An ordered monolayer of the thiol C6HF5S (R-SH → RS* + ½ H2, R = pentafluorophenyl) on bare Al(111) (4.15 molecules per nm², 2 per cell) was studied in rev-vdW-DF2, where its average number of bonds to the surface equals 2.5 per molecule and its average length of the bonds between the molecule's sulfur and surface aluminum equals 2.54 Å.
Within rev-vdW-DF2, an ordered monolayer of the amine C6H7N (R-NH2 → RNH2*, R = phenyl) on bare tetragonal SrTiO3(001), TiO2-ended (coverage 3.3 molecules nm⁻², 1 per surface cell) is found to have an average number of bonds to the surface of 1 per molecule and a N(molecule)–Ti(surface) bond length of 2.38 Å.
Within rev-vdW-DF2, an ordered monolayer of the carboxylic acid C7H6O2 (R-COOH → RCOO* + H*, R = phenyl, H* on a surface anion) on bare (101̄0)-oriented GaN surface (coverage 2.43 molecules nm⁻², 2 per surface cell) is found to have an average number of bonds to the surface of 2 per molecule and an average length of the bonds between the molecule's oxygen and surface gallium of 1.99 Å.
An ordered monolayer of the sulfonic acid C6H6O3S (R-SO3H → RSO3* + ½ H2, R = phenyl) on Cu(100) (clean surface) (coverage 4.51 molecules nm⁻², 2 per surface cell) was studied in rev-vdW-DF2, where its average number of bonds to the surface equals 3 per molecule and its average length of the bonds between the molecule's oxygen and surface copper equals 2.13 Å.